Formula & Symmetry & Case & Functional & Remark & Result \\
\hline
elpasolite ScNaCs$_2$F$_6$ & - & antisite Sc on the Na sublattice & r²SCAN with HSE06 band edges & - & number of unpaired electrons (q = +2) 0.00; number of unpaired electrons (q = +1) 1; number of unpaired electrons (q = 0) 2; number of unpaired electrons (q = -1) 3 \\
BaB₂Se₆ & Cmce, No. 64 & P_Se center, 16g (0.21, 0.19, 0.59) & r²SCAN with HSE06 band edges & - & number of unpaired electrons (q = +1) 0.00; number of unpaired electrons (q = 0) 1; number of unpaired electrons (q = -1) 0.00 \\
Bi3InMo2O12 & C2/c & Sn on Bi's site, site 4e at 0 0.16 0.25 & r²SCAN with HSE06 band edges & - & number of unpaired electrons (q = +1) 0.00; number of unpaired electrons (q = 0) 1; number of unpaired electrons (q = -1) 0.00 \\
ordered InAs₀.₇₅P₀.₂₅ & Pmm2, No. 25 & As_In center, position 1a, x/a = 0, y/b = 0, z/c = 0 & r²SCAN+rVV10 with HSE06 band edges & further charges may be stable & number of unpaired electrons (q = +2) 0.00; number of unpaired electrons (q = +1) 1 \\